- Cl substituting for Ru at the Σ7 (321)[-111] symmetric tilt grain boundary in CsCl-type RuAl, solute coverage of one atom per 1.00 nm²: DFT (r2SCAN) (remark: not checked against measurements) minimum segregation energy over all sites, relative to a substitutional site in bulk RuAl (negative if bound) -1.64 eV
- Cl substituting for Ru at the metastable form of the coincidence interface of RuAl(110) with O-terminated α-quartz SiO2(0001), substitutional on Ru (0.7 Å from the interface plane, one solute per 1.26 nm²), 10:6 commensurate cells, misorientation 0°, SiO2 strains 1.1% and -1%: DFT (r2SCAN) (remark: not checked against measurements; an idealized interface, with no sites tried inside the SiO2; the partner has distorted; the clean interface may be only metastable; the host has moments that may be an artifact; the interface was relaxed in a higher electronic state; it has split into two defects; the solute relaxes over 1 Å off that site) bulk-to-segregation-site energy difference for the solute, substitutional in bulk RuAl as reference (negative = exothermic segregation) -5.38 eV